We ran r2SCAN meta-GGA on SnInTi4C2 (space group P-6m2) and found that its E_form is -0.8 eV/atom. We ran DFT-LDA on a 2D sheet of zirconium ditelluride (space group R-3m) (number of layers: 1) (remark: doubtful: it includes the strain energy of another functional's geometry) and found that its E_form is -0.8 eV/atom. When Y4Sb3Bi (space group I4/mmm) is calculated with HSE06 hybrid DFT (remark: doubtful: it includes the strain energy of another functional's geometry), the E_form is -1.3 eV/atom. When SrKBr3 (space group Cmcm) is calculated with SevenNet-l3i5 (machine-learned potential), the E_form is -2.1 eV/atom. We ran MS-PBEl on a 2D sheet of V3Te2 (space group I4/mmm) (number of layers: 1) (remark: doubtful: it includes the strain energy of another functional's geometry) and found that its E_form is -0.3 eV/atom. We ran HSE06 hybrid DFT on Ni3Ca2O8 (space group C2/m) and found that its E_form is -1.5 eV/atom. We ran r2SCAN meta-GGA on Sn2MgNa6 (space group C2/m) and found that its E_form is -0.2 eV/atom. When Al2CuSe4 (space group I-42m) is calculated with OFR2 (remark: doubtful: it includes the strain energy of another functional's geometry), the E_form is -0.7 eV/atom. We ran r2SCAN-L on Ga3Sc10As3 (space group P-62m) (remark: doubtful: it includes the strain energy of another functional's geometry) and found that its E_form is -0.9 eV/atom. We ran DFT (PBEsol) on Zn7AuPt2 (space group P3m1) and found that its E_form is -0.2 eV/atom. When RhAg2Br6 (space group P-31m) is calculated with r2SCAN+D3(BJ), the E_form is -0.6 eV/atom. We ran vdW-DF2 on AlCuPd2 (space group I4/mmm) (remark: doubtful: it includes the strain energy of another functional's geometry) and found that its E_form is -0.5 eV/atom. We ran DFT-LDA on Na2MgSnSe4 (space group I-4) (remark: doubtful: it includes the strain energy of another functional's geometry) and found that its E_form is -0.8 eV/atom. We ran HSE06 hybrid DFT on Zn2Hg2S2TeSe (space group Cm) and found that its E_form is -0.5 eV/atom. We ran r2SCAN meta-GGA on Ra2Si (space group Fm-3m) and found that its E_form is -0.3 eV/atom. When MnK2Cl4Br2 (space group I4/mmm) is calculated with TM (remark: doubtful: it includes the strain energy of another functional's geometry), the E_form is -1.5 eV/atom. When BiY4P3S4 (space group I-42m) is calculated with PET-OMat-S (machine-learned potential), the E_form is -1.5 eV/atom. We ran PET-OMat-S (machine-learned potential) on LiY3 (space group P63/mmc) and found that its E_form is 0.2 eV/atom. When InWO4 (space group P2_1/c) is calculated with HSE06 hybrid DFT (remark: doubtful: it includes the strain energy of another functional's geometry), the E_form is -1.8 eV/atom. When PdNi3ZrHf2As4 (space group Cm) is calculated with HSE06 hybrid DFT, the E_form is -0.9 eV/atom. We ran DFT (PBEsol) on MgRb2I4 (space group I4/mmm) and found that its E_form is -1.5 eV/atom. When SrPbZnReO6 (space group I-4) is calculated with SevenNet-l3i5 (machine-learned potential), the E_form is -1.7 eV/atom. We ran DFT (PBEsol) on SnGeSi2O8 (space group P1) and found that its E_form is -2.2 eV/atom. We ran DFT-LDA on VFeNiZn3 (space group I4/mmm) (remark: doubtful: it includes the strain energy of another functional's geometry) and found that its E_form is 0.0 eV/atom. When In3AlAs2Sb2 (space group R3m) is calculated with SOGGA, the E_form is -0.1 eV/atom. We ran r2SCAN meta-GGA on RbY2TlS4 (space group P-6m2) and found that its E_form is -2.0 eV/atom. We ran DFT (PBEsol) on HfRuCoAl (space group F-43m) and found that its E_form is -0.7 eV/atom. When a 2D sheet of LaHBr2 (space group P6_3/mmc) (number of layers: 1) is calculated with r2SCAN+rVV10 (remark: doubtful: it includes the strain energy of another functional's geometry), the E_form is -2.0 eV/atom. We ran r2SCAN meta-GGA on ZnCd2Hg4STe6 (space group Cm) and found that its E_form is -0.4 eV/atom. When In3Co2 (space group P-3m1) is calculated with DFT (PBEsol), the E_form is 0.0 eV/atom. When Al3Pd2Sc3Si (space group P-62m) is calculated with BLYP (remark: doubtful: it includes the strain energy of another functional's geometry), the E_form is -0.7 eV/atom. When PtTiSr2O6 (space group I4/m) is calculated with r2SCAN meta-GGA, the E_form is -2.6 eV/atom.